Calculated properties

We ran rVV10 on tetragonal TiFe2Sn [P4/mmm, #123] (keeping the TiFe2Al lattice) and found that its maximum site-projected spin moment is 0.000 μB.

When La2Rh4PdBi3 [P-4m2] is calculated with DFT (PBEsol), the atomic volume is 22 A^3/atom.

When tetragonal V3In [P4/mmm, #123] is calculated with rev-vdW-DF2, the bulk modulus B_0 is 143 GPa.

When hexagonal SnTe2 [P63mc, #186] is calculated with r²SCAN+rVV10, the atomic volume is 32 A^3/atom.

We ran DFT (PBEsol) on cubic NpAl3 [Pm-3m, #221] (+4.5% strain applied along the [110] axis) (remark: not the ground state) and found that its atomic volume is 19 A^3/atom.

We ran TM on rhombohedral Hf4Ir2Co [R-3m, #166] and found that its DOS within ~0.2 eV of E_F is 0.531 states/eV per atom, its spin polarisation near the Fermi level is 36.05 % and its maximum site-projected spin moment is 1.167 μB.

We ran HSE06 hybrid DFT on BaCa5ZrO8 [Immm] (on the lattice of BaSr5ZrO8) and found that its mean nearest-neighbour (NN) spacing is 2.360 Å and its average distance from the Ca site to its 6 nearest neighbors is 2.568 Å.

We ran HSE06+D3 on CI4 [I-42m] (+0.8% uniaxial strain along [110]) and found that its calculated band gap is 2.2 eV.

When WPd12 [Im-3] is calculated with PET-OMat-S (machine-learned potential), the bulk modulus B_0 is 157 GPa.

When orthorhombic La2Au4Zn2AlGa [C222, #21] (shear strain of +5.4% between the [100] and [010] directions) is calculated with HSE06 hybrid DFT (remark: doubtful: the k-mesh, or the interpolation on it, may be too coarse), the DOS within ~0.2 eV of E_F is 0.543 states/eV per atom.

We ran HSE06 hybrid DFT on rhombohedral BaCaScNbO6 [R3, #146] (keeping the BaSrScNbO6 lattice) and found that its CBM effective mass is 1.11 m0.

When triclinic C16H22S8 [P-1, #2] is calculated with r²SCAN+D3(BJ), the calculated minimum direct band gap is 1.100 eV.

We ran DFT (PBEsol) on orthorhombic Fe2Pd5 [Immm, #71] (keeping the Fe2Co5 lattice) and found that its mean nearest-neighbour (NN) spacing is 2.430 Å and its average distance from the Pd site to its 12 nearest neighbors is 2.474 Å.

When rhombohedral NiTe2 [R-3m, #166] is calculated with DFT-LDA, the DOS within ~0.2 eV of E_F is 0.592 states/eV per atom and the average band velocity magnitude at E_F is 5.063 10⁵ m/s.

When tetragonal Rh4Ir2In2BC [I4/mmm, #139] (keeping the Rh4Ni2In2BC lattice) is calculated with WC, the DOS within ~0.2 eV of E_F is 0.479 states/eV per atom.

When tetragonal WCo2Ni [P4/mmm, #123] is calculated with DFT-LDA, the formation enthalpy is -0.1 eV per atom.